Computed values

Task: estimate the DFT (PBE) result for Al$_{10}$CuPt$_{4}$ (No. 139).
Answer: ΔE$_{f}$ -0.75 eV per atom

Task: estimate the DFT (r2SCAN) result for ordered Ba$_{0.5}$Ca$_{0.5}$ZrO$_{3}$ (No. 123) (remark: doubtful: it includes the strain energy of another functional's geometry).
Answer: ΔE$_{f}$ -3.54 eV per atom

Q: What does DFT (PBE) give for CaO$_{6}$PbZr$_{2}$ (No. 123)?
A: The ΔE$_{f}$ is -2.81 eV per atom.

Task: estimate the DFT (r2SCAN) result for high-temperature clinoenstatite (MgO$_{3}$Si) (No. 15) (remark: doubtful: it includes the strain energy of another functional's geometry).
Answer: ΔE$_{f}$ -3.09 eV per atom
In the lab, MgO3Si (enstatite, Pbca) shows a formation enthalpy of -1548.9 kJ/mol (298 K).

Task: estimate the BLYP result for WMoRu5Ir (Amm2) (remark: doubtful: it includes the strain energy of another functional's geometry).
Answer: ΔE$_{f}$ -0.10 eV per atom

Q: What does r²SCAN+rVV10 give for AuCoIn$_{2}$Li$_{4}$ (No. 160) (remark: doubtful: it includes the strain energy of another functional's geometry)?
A: The ΔE$_{f}$ is -0.25 eV per atom.

Task: estimate the DFT (PBE) result for LaO$_{6}$RuSr$_{2}$ (No. 148).
Answer: ΔE$_{f}$ -2.40 eV per atom

Task: estimate the DFT (PBEsol) result for Cd7SSe6 (Imm2).
Answer: ΔE$_{f}$ -0.57 eV per atom